Computed values

compound & space group & system & theory & electron affinity (EA) [eV] & measured \\
\hline
BeO & P63/m & (0001) surface, 6.9 Å film & r2SCAN & 1.21 & BeO (P63mc): electron affinity 1.5 eV \\
tetragonal ordered InP0.4As0.6 (100) surface & #119 & 6.4 Å slab & r2SCAN & 4.44 & - \\
monoclinic BaTeSe2 (001) surface & #15 & 14.4 Å slab & HSE06 & 4.13 & - \\
Fr2RbSb & P63/mmc & (0001) surface, 18.0 Å film & r2SCAN & 1.55 & - \\